{"formula": "surface obtained by adding 1.2 S atoms per nm² to bare Mo(110)", "case": "recoil ejection of S from the surface, momentum imparted along the outward normal to the topmost atom, S, held to the surface by 4 S-Mo bonds, 0.84 nm² surface cell at 0 K", "xc": "r²SCAN", "average S-Mo bond length to the surface before the kick [Å]": 2.58, "net Bader charge of the kicked sulfur atom prior to recoil [e]": -0.83, "mean Bader charge on the bonded Mo neighbors before the kick [e]": 0.13}